Calculated properties

Crystal; Symmetry; Theory; Bulk modulus [GPa]
SnLiCsBr2Cl4; C2; GGA-PBEsol; 13
Bi2BaS3O3; Cm; SevenNet-0 (machine-learned potential); 46
SnTi3O8; C222; r²SCAN; 190
MgCdPb2As4; I-4; SevenNet-l3i5 (machine-learned potential); 49
ZnHfAl; I4mm; PET-OMat-S (machine-learned potential); 94
Al3NiPtCuZr3; P-6; GGA-PBEsol; 148
ordered Ga0.2Sc0.8N; I-4; PET-MAD-S 1.6 (machine-learned potential); 143
PdCu7; Fm-3m; MACE-MPA-0 (machine-learned potential); 137